Computed values

ωB97M-V//ωB97X-D3(BJ) run on gaseous WCp2, name: bis(cyclopentadienyl)tungsten finished: AEA = 0.35 eV
ωB97M-V//ωB97X-D3(BJ) run on gaseous ZrH(iPr)2, name: hydridodiisopropylzirconium (remark: not checked against measurements; a ground state's spin is unsure) finished: adiabatic electron affinity including structural rearrangement of the anion = 0.29 eV
PBE0-D3(BJ)//ωB97X-D3(BJ) run on gaseous Cu(nacnac)(NCMe), name: (acetonitrile)(N,N'-dimethyl-2,4-pentanediiminato)copper (remark: not checked against measurements; the ion may have a lower form; the ion is at best metastable; a dipole-bound anion wouldn't show in this basis) finished: AEA = -0.16 eV
ωB97M-V//ωB97X-D3(BJ) run on gaseous P(NH2)(OtBu), name: amido(tert-butoxo)phosphorus (remark: not checked against measurements) finished: AEA = 0.53 eV
ωB97M-V//ωB97X-D3(BJ) run on gaseous TaO(OtBu)2, name: bis(tert-butoxo)oxotantalum (remark: not checked against measurements) finished: AEA = 1.04 eV
r2SCAN-D4//ωB97X-D3(BJ) run on gaseous CuCp(NCMe), name: (acetonitrile)(cyclopentadienyl)copper (remark: not checked against measurements; the ion may have a lower form) finished: adiabatic electron affinity including structural rearrangement of the anion = 0.28 eV
B2GP-PLYP-D3(BJ)//ωB97X-D3(BJ) run on gaseous IrCp(vtms)(CO), name: carbonyl(cyclopentadienyl)(vinyltrimethylsilane)iridium (remark: not checked against measurements; the ion is at best metastable; a dipole-bound anion wouldn't show in this basis) finished: AEA = 0.06 eV
PBE0-D3(BJ)//ωB97X-D3(BJ) run on gaseous InCl3(CO), name: carbonyltrichloroindium (remark: not checked against measurements; another form is lower in this method) finished: adiabatic electron affinity (AEA) with the anion as a loose complex of fragments = 2.15 eV, vertical detachment energy (VDE) of the anion as a loosely bound fragment complex = 3.46 eV